Computed values

compound; space group; system; functional; remark; result
Sn6Nb5Se16; C2; -; r2SCAN+rVV10; -; net magnetic moment 0.0 μB per atom
Ga2Si2O7; C2/c; -; hybrid DFT (HSE06); -; theoretical band gap 6.0 eV
Sc3AsS3; P41; -; DFT (r2SCAN); -; formation energy -2.0 eV per atom
Li4CdTe3(310); C222_1; -; r2SCAN+rVV10; -; surface energy 0.4 J/m²
CsCuTeS7; P2_1; -; r2SCAN+rVV10, for its lowest face; -; "surface energy 0.14 J/m²; ionisation energy of the face 4.39 eV"
Cs2Mo2O7 (dicesium dimolybdate); P-1; (010) surface; DFT (r2SCAN); -; surface energy 0.2 J/m²
K2AgSb; Cmcm; -; r2SCAN+rVV10; -; formation energy -0.5 eV per atom
RbMnZnAs2; P4_2/mmc; -; DFT (r2SCAN); -; net magnetic moment 0.8 μB per atom
Na2Li8Cu19; P-3m1; -; r2SCAN+rVV10; -; "shear modulus 34 GPa; Young's modulus 87 GPa"
KPt3Ga4; P4/mmm; -; r2SCAN+rVV10; -; bulk modulus 104 GPa
Al5Si4C4N5(010); Cmc2_1; -; HSE06, as a correction to r2SCAN+rVV10; "from the mean of two faces 1.6 eV apart; about 0.7 eV less on a face of like energy"; "ionisation energy by HSE06 5.48 eV; electron affinity by HSE06 1.91 eV"
TaSbO5; P2_1/c; -; DFT (r2SCAN); -; "density 7.68 g/cm³; energy above competing phases -22 meV/atom; cohesive energy 5.76 eV/atom"